{"compound": "Hf2KS6Sb", "space_group": "P-31m", "system": "temperature: 600, bands: hse06, doping: 21", "method": "Boltzmann transport with scattering in proportion to the density of states (r2SCAN's bands fitted to HSE06's, with spin-orbit coupling)", "Seebeck coefficient at 600 K and an electron concentration of 10²¹ cm⁻³ with a scattering rate proportional to the density of states [μV/K]": -116, "thermopower at 600 K for hole doping of 10²¹ cm⁻³ in the DOS scattering model [μV/K]": 141}
{"compound": "TiNb2SbTe6", "space_group": "Fmm2", "system": "temperature: 600, bands: hse06, doping: 21", "method": "Boltzmann transport with scattering in proportion to the density of states (r2SCAN's bands fitted to HSE06's, with spin-orbit coupling)", "Seebeck coefficient at 600 K and an electron concentration of 10²¹ cm⁻³ with a scattering rate proportional to the density of states [μV/K]": -14, "thermopower at 600 K for hole doping of 10²¹ cm⁻³ in the DOS scattering model [μV/K]": 93}
{"compound": "LiCuTe", "space_group": "I-4c2", "system": "temperature: 600, bands: hse06, doping: 21", "method": "Boltzmann transport with scattering in proportion to the density of states (r2SCAN's bands fitted to HSE06's, with spin-orbit coupling)", "Seebeck coefficient at 600 K and an electron concentration of 10²¹ cm⁻³ with a scattering rate proportional to the density of states [μV/K]": -12, "thermopower at 600 K for hole doping of 10²¹ cm⁻³ in the DOS scattering model [μV/K]": 34}
{"compound": "marcasite-type ruthenium diphosphide", "system": "temperature: 600, bands: hse06, doping: 21", "method": "Boltzmann transport with scattering in proportion to the density of states (r2SCAN's bands fitted to HSE06's, with spin-orbit coupling)", "Seebeck coefficient at 600 K and an electron concentration of 10²¹ cm⁻³ with a scattering rate proportional to the density of states [μV/K]": -31, "thermopower at 600 K for hole doping of 10²¹ cm⁻³ in the DOS scattering model [μV/K]": 3}
{"compound": "PbRaSr2Te4", "space_group": "Pmmm", "system": "temperature: 600, bands: hse06, doping: 21", "method": "Boltzmann transport with scattering in proportion to the density of states (r2SCAN's bands fitted to HSE06's, with spin-orbit coupling)", "Seebeck coefficient at 600 K and an electron concentration of 10²¹ cm⁻³ with a scattering rate proportional to the density of states [μV/K]": -47, "thermopower at 600 K for hole doping of 10²¹ cm⁻³ in the DOS scattering model [μV/K]": 90}
{"compound": "Cu3O2Rb", "space_group": "P-3m1", "system": "temperature: 600, bands: hse06, doping: 21", "method": "Boltzmann transport with scattering in proportion to the density of states (r2SCAN's bands fitted to HSE06's, with spin-orbit coupling)", "Seebeck coefficient at 600 K and an electron concentration of 10²¹ cm⁻³ with a scattering rate proportional to the density of states [μV/K]": -59, "thermopower at 600 K for hole doping of 10²¹ cm⁻³ in the DOS scattering model [μV/K]": 93}
{"compound": "SrO2 (strontium dioxide)", "space_group": "Pna21", "method": "Boltzmann transport with scattering in proportion to the density of states (r2SCAN's bands fitted to HSE06's, with spin-orbit coupling)", "Seebeck coefficient at 600 K and an electron concentration of 10²¹ cm⁻³ with a scattering rate proportional to the density of states [μV/K]": -207, "thermopower at 600 K for hole doping of 10²¹ cm⁻³ in the DOS scattering model [μV/K]": 196}
{"compound": "Cs2PtTe2", "space_group": "Immm", "system": "temperature: 600, bands: hse06, doping: 21", "method": "Boltzmann transport with scattering in proportion to the density of states (r2SCAN's bands fitted to HSE06's, with spin-orbit coupling)", "Seebeck coefficient at 600 K and an electron concentration of 10²¹ cm⁻³ with a scattering rate proportional to the density of states [μV/K]": -80, "thermopower at 600 K for hole doping of 10²¹ cm⁻³ in the DOS scattering model [μV/K]": 79}
{"compound": "CSe2 (carbon diselenide)", "space_group": "Cmce", "method": "Boltzmann transport with scattering in proportion to the density of states (r2SCAN's bands fitted to HSE06's, with spin-orbit coupling)", "Seebeck coefficient at 600 K and an electron concentration of 10²¹ cm⁻³ with a scattering rate proportional to the density of states [μV/K]": -23, "thermopower at 600 K for hole doping of 10²¹ cm⁻³ in the DOS scattering model [μV/K]": 14}
{"compound": "Co2Ge5Li3Ni3ScTi4", "space_group": "C2", "method": "Boltzmann transport with scattering in proportion to the density of states (r2SCAN's bands fitted to HSE06's, with spin-orbit coupling)", "Seebeck coefficient at 600 K and an electron concentration of 10²¹ cm⁻³ with a scattering rate proportional to the density of states [μV/K]": -74, "thermopower at 600 K for hole doping of 10²¹ cm⁻³ in the DOS scattering model [μV/K]": 121}
{"compound": "pyrite platinum diphosphide", "system": "temperature: 600, doping: 21", "method": "scattering in proportion to the density of states in r2SCAN with spin-orbit coupling", "Seebeck coefficient at 600 K and an electron concentration of 10²¹ cm⁻³ with a scattering rate proportional to the density of states [μV/K]": -4, "thermopower at 600 K for hole doping of 10²¹ cm⁻³ in the DOS scattering model [μV/K]": 37}
{"compound": "K3SbS3 (potassium trithioantimonate(III))", "space_group": "P213", "system": "temperature: 600, bands: hse06, doping: 21", "method": "Boltzmann transport with scattering in proportion to the density of states (r2SCAN's bands fitted to HSE06's, with spin-orbit coupling)", "Seebeck coefficient at 600 K and an electron concentration of 10²¹ cm⁻³ with a scattering rate proportional to the density of states [μV/K]": -144, "thermopower at 600 K for hole doping of 10²¹ cm⁻³ in the DOS scattering model [μV/K]": 281}
{"compound": "AgP3Se6", "space_group": "C2", "method": "Boltzmann transport with scattering in proportion to the density of states (r2SCAN's bands fitted to HSE06's, with spin-orbit coupling)", "Seebeck coefficient at 600 K and an electron concentration of 10²¹ cm⁻³ with a scattering rate proportional to the density of states [μV/K]": -13, "thermopower at 600 K for hole doping of 10²¹ cm⁻³ in the DOS scattering model [μV/K]": -8}
{"compound": "IrP4Rh3Te4", "space_group": "R3", "system": "temperature: 600, bands: hse06, doping: 21", "method": "Boltzmann transport with scattering in proportion to the density of states (r2SCAN's bands fitted to HSE06's, with spin-orbit coupling)", "Seebeck coefficient at 600 K and an electron concentration of 10²¹ cm⁻³ with a scattering rate proportional to the density of states [μV/K]": -60, "thermopower at 600 K for hole doping of 10²¹ cm⁻³ in the DOS scattering model [μV/K]": 10}
{"compound": "K2Sb2Se6Zr", "space_group": "C2/m", "system": "temperature: 600, bands: hse06, doping: 21", "method": "Boltzmann transport with scattering in proportion to the density of states (r2SCAN's bands fitted to HSE06's, with spin-orbit coupling)", "Seebeck coefficient at 600 K and an electron concentration of 10²¹ cm⁻³ with a scattering rate proportional to the density of states [μV/K]": -113, "thermopower at 600 K for hole doping of 10²¹ cm⁻³ in the DOS scattering model [μV/K]": 53}
{"compound": "ordered Ba0.5Sr0.5O", "space_group": "R-3m", "system": "temperature: 600, bands: hse06, doping: 21", "method": "Boltzmann transport with scattering in proportion to the density of states (r2SCAN's bands fitted to HSE06's, with spin-orbit coupling)", "Seebeck coefficient at 600 K and an electron concentration of 10²¹ cm⁻³ with a scattering rate proportional to the density of states [μV/K]": -46, "thermopower at 600 K for hole doping of 10²¹ cm⁻³ in the DOS scattering model [μV/K]": 177}
{"compound": "KSbSe2", "space_group": "C2/c", "system": "temperature: 600, bands: hse06, doping: 21", "method": "Boltzmann transport with scattering in proportion to the density of states (r2SCAN's bands fitted to HSE06's, with spin-orbit coupling)", "Seebeck coefficient at 600 K and an electron concentration of 10²¹ cm⁻³ with a scattering rate proportional to the density of states [μV/K]": -60, "thermopower at 600 K for hole doping of 10²¹ cm⁻³ in the DOS scattering model [μV/K]": 25}
{"compound": "AgScOSe", "space_group": "P4/nmm", "system": "temperature: 600, bands: hse06, doping: 21", "method": "Boltzmann transport with scattering in proportion to the density of states (r2SCAN's bands fitted to HSE06's, with spin-orbit coupling)", "Seebeck coefficient at 600 K and an electron concentration of 10²¹ cm⁻³ with a scattering rate proportional to the density of states [μV/K]": 66, "thermopower at 600 K for hole doping of 10²¹ cm⁻³ in the DOS scattering model [μV/K]": 131}
{"compound": "PdP2 (palladium diphosphide)", "space_group": "Pa-3", "system": "temperature: 600, bands: hse06, doping: 21", "method": "Boltzmann transport with scattering in proportion to the density of states (r2SCAN's bands fitted to HSE06's, with spin-orbit coupling)", "Seebeck coefficient at 600 K and an electron concentration of 10²¹ cm⁻³ with a scattering rate proportional to the density of states [μV/K]": -22, "thermopower at 600 K for hole doping of 10²¹ cm⁻³ in the DOS scattering model [μV/K]": 27}
{"compound": "As2S3 (diarsenic trisulfide)", "space_group": "P63", "system": "temperature: 600, bands: hse06, doping: 21", "method": "Boltzmann transport with scattering in proportion to the density of states (r2SCAN's bands fitted to HSE06's, with spin-orbit coupling)", "Seebeck coefficient at 600 K and an electron concentration of 10²¹ cm⁻³ with a scattering rate proportional to the density of states [μV/K]": -133}